First-principles data

aqueous Si(OH)2F-OSi(OH)3 + F⁻ reaction (Si–O cleavage, SiO2 cluster model), extra explicit waters: 4, etchant: 1 M, mechanism: associative
functional: r²SCAN-D4/SMD//B3LYP-D4
remark: this method missed its lab check; the change with temperature is unreliable
log10 of the Eyring rate per bond in s⁻¹ (80 °C, 1 mol/L of etchant): 4.1

Si–O bond scission by water in the low-k SiOCH cluster model Si(CH3)(OH)2–OSiH3 under aqueous conditions, +2 explicit H2O, pure H2O, associative
functional: DLPNO-CCSD(T)/CBS//B3LYP-D4 plus ωB97M-V/SMD solvation
remark: this method missed its lab check; the change with temperature is unreliable
log10 of the Eyring rate per bond in s⁻¹ (80 °C, in pure water): -7.7
log10 of the Eyring rate per bond in s⁻¹ (160 °C, in pure water): -5.8